Calculations on NiMnSe2O8 (space group P-3m1) with DFT-HSE06 (remark: not the ground state) yield a calculated widest gap near the Fermi level of 3.862 eV, a calculated gap between filled and empty levels of 3.862 eV and a largest spin moment on one atom of 4.564 μB.